Computed values

## NbWFe₂Co₈ [P4̄m2, #115], (100) in-plane biaxial strain of +2.25%
CHGNet 0.3.0 (machine-learned potential) results
energy relative to the unstrained cell: 12.09 meV/atom
mean in-plane stress, positive in tension: 6.978 GPa